Calculated properties

GdScO3(100) contacted by VIr3(110); r2SCAN+rVV10 with HSE06 band edges (remark: this method failed a lab check: a barrier's change between two metals on one substrate; 4f levels left out); n-type Schottky barrier height 2.86 eV; p-type Schottky barrier height 3.42 eV
LiBr(100) on a Rb2S3(110) substrate; r2SCAN+rVV10; work of separation W_sep 0.220 J/m2; shortest nearest-neighbor distance across the interface 2.45 Å; interfacial dipole shift 0.873 eV
lithium metasilicate-structured Li2SiO3(100)–Pt(001) interface; r2SCAN+rVV10 (remark: this method failed a lab check: a work of adhesion's change between two substrates); work of separation W_sep 0.770 J/m2; work of adhesion W_ad (at most 2γ_metal) 0.768 J/m2; wetting angle θ 134 deg
single-layer WSSe (S side down)/TiN(110); r2SCAN+rVV10; unrelaxed work of separation W_sep 1.15 J/m2; interface distance d 2.53 Å; WF of the contact 3.06 eV; vacuum level (VL) shift due to the added sheet 0.581 eV
Ta(110) on a Zn2V2O7(110) substrate; r2SCAN+rVV10 (remark: this method failed a lab check: work of separation); work of separation W_sep 3.48 J/m2
BaF2(110) on a PbBrF(001) substrate; r2SCAN+rVV10; work of separation W_sep 0.229 J/m2; shortest nearest-neighbor distance across the interface 3.40 Å; interfacial dipole shift -0.0525 eV
Mo3Ti on amorphous Al2O3; r2SCAN with HSE06 band edges (remark: a learned potential made the glass; doubtful); p-type Schottky barrier height 4.47 eV
BN on GeS; r2SCAN+rVV10 with HSE06 band edges; CBM of BN relative to GeS 1.98 eV
Cr(110) on a BaAg2(121) substrate, coincidence cell 4; r2SCAN+rVV10; work of separation W_sep 2.05 J/m2; shortest nearest-neighbor distance across the interface 2.62 Å; work function of Cr minus that of BaAg2 2.15 eV
I4/mmm In(110) on P-62m Pd2Ge(10-11); r2SCAN+rVV10; work of separation W_sep 2.23 J/m2; shortest nearest-neighbor distance across the interface 2.69 Å; work function of In minus that of Pd2Ge -0.431 eV
KZnF3(110) contacted by Nb3Pt(110); r2SCAN+rVV10 with HSE06 band edges (remark: this method failed a lab check: a barrier's change between two metals on one substrate); n-type Schottky barrier height 2.09 eV; p-type Schottky barrier height 4.28 eV
Tm2NbCo2 (Immm); r2SCAN; calculated density 9.83 g/cc; formation energy ΔE_cp relative to the most competing phases 59 meV per atom; electronic density of states at the Fermi level N(E_F) 0.62 per eV per atom
P42/nmc ZrO2(001) on Fd-3m Ge(100); r2SCAN+rVV10 with HSE06 band edges; VBM of ZrO2 relative to Ge -4.45 eV; CBM of ZrO2 relative to Ge 0.569 eV; vs experiment: the interface of Ge with ZrO2: valence band offset = 3.36 eV (Ge's edge is the higher, film, X-ray photoemission spectroscopy), conduction band offset = 1.76 eV (in size, XPS)
film of CdTe(110) on NaHoS2(10-14); r2SCAN+rVV10 with HSE06 band edges (remark: 4f levels left out); VBM of CdTe relative to NaHoS2 0.662 eV; CBM of CdTe relative to NaHoS2 -1.16 eV
4H-SiC–a-Y0.9Si0.1O1.55 interface; r2SCAN with hybrid band edges (remark: a learned potential made the glass); VBM of 4H-SiC relative to Y0.9Si0.1O1.55 2.22 eV
Im-3m V(100) on Ibam Na3AgO2(110); r2SCAN+rVV10 with HSE06 band edges (remark: this method failed a lab check: a barrier's change between two metals on one substrate); n-type Schottky barrier height 0.536 eV; p-type Schottky barrier height 1.76 eV
ZrGeO4(001) contacted by Cu(110), coincidence cell 3; r2SCAN+rVV10 with HSE06 band edges (remark: this method failed a lab check: a barrier's change between two metals on one substrate); n-type Schottky barrier height 1.45 eV; p-type Schottky barrier height 4.37 eV
P63mc BeO(11-20) on Fm-3m RbBr(110); r2SCAN+rVV10; work of separation W_sep 0.363 J/m2; shortest nearest-neighbor distance across the interface 2.49 Å; interfacial dipole shift 0.816 eV
film of CaPtO3(110) on NbFeSb(110); r2SCAN+rVV10 with HSE06 band edges; VBM of CaPtO3 relative to NbFeSb -0.340 eV; CBM of CaPtO3 relative to NbFeSb 1.51 eV
film of Ta3N5(110) on BiGaO3(001); r2SCAN+rVV10 with HSE06 band edges; VBM of Ta3N5 relative to BiGaO3 0.690 eV; CBM of Ta3N5 relative to BiGaO3 -0.0156 eV
Pm-3m CsPbCl3(100) on I-4 ZnGa2Se4(100); r2SCAN+rVV10; work of separation W_sep 0.204 J/m2; shortest nearest-neighbor distance across the interface 3.32 Å; interfacial dipole shift 0.0935 eV
NiSi2(111) on an AlGa3N4(010) [wurtzite (11-20)] substrate; r2SCAN+rVV10; shortest nearest-neighbor distance across the interface 1.79 Å; interfacial dipole shift 0.621 eV
P63/mmc Ta2GaC(0001) on P6/mmm Li3N(10-10); r2SCAN+rVV10 (remark: this method failed a lab check: work of separation); work of separation W_sep 2.09 J/m2
Au(110) on a CdCN2(01-12) substrate; r2SCAN+rVV10 (remark: this method failed a lab check: work of separation); work of separation W_sep 0.881 J/m2